Simulation summary

| Crystal | Space group | Case | Method | Remark | Result |
|---|---|---|---|---|---|
| Al6Co2RhRu3 | Cmmm, #65 | +1.6% (001) biaxial strain | r2SCAN | - | average volume per atom 12.9 Å³ per atom |
| HfZrN2 | C2 | - | SevenNet-l3i5 (machine-learned potential) | - | G_H 122.4 GPa; aggregate Young's modulus Y (VRH) 316.4 GPa; polycrystalline Poisson's ratio ν (Hill average) 0.292; longitudinal sound velocity v_l (polycrystalline) 6.348 km s⁻¹; polycrystalline transverse sound velocity 3.441 km s⁻¹; Θ_D (elastic) 500.0 K |
| In2NP | Pmc21, #26 | under uniaxial strain of -2% in the [100] direction | SevenNet-l3i5+D3(BJ) (machine-learned potential) | - | strain-induced change in total energy 1.699 meV atom⁻¹; σ (uniaxial, tension positive) -1.362 GPa |
| RuSi2 | Fm-3m | on the lattice of CoSi2 | PBEsol | without LO-TO splitting | top zone-centre optical mode 397 cm-1 |